Formula; Case; Method; Shortest Cl_ads–Pt_surf bond distance [Å]
Cl2 on the bare platinum (111) surface; coverage 0.94 per nm², reacted: split into 2 × Cl (on Pt), 1 Cl-Cl bond opened; r2SCAN+rVV10; 2.46